DFT results

compound & symmetry & system & method & remark & result \\
\hline
monoclinic hafnium dioxide & P2₁/c, No. 14 & (Nb_Hf + Lu_Hf) complex, charge +1, spin 1/2, about C1 symmetry, nucleus: O with 3 Hf at 2.06 to 2.16 Å, 2.65 Å from the atom with the most spin & DD-PBE0 on HSE06 geometries & the sign means little, as η is near 1 & nuclear quadrupole coupling constant of ¹⁷O 1.09 MHz \\
alpha-aluminium oxide & R3̄c, No. 167 & point defect Co_Al, charge -2, spin 1, about C3 symmetry, nucleus: O with 3 Al at 1.77 to 1.87 Å and 1 Co at 2.04 Å, 2.04 Å from the atom with the most spin, mean of 3 alike & r²SCAN on HSE06 geometries & - & nuclear quadrupole coupling constant of ¹⁷O 2.14 MHz; spin density integrated over the atom's Voronoi cell 0.018 electrons \\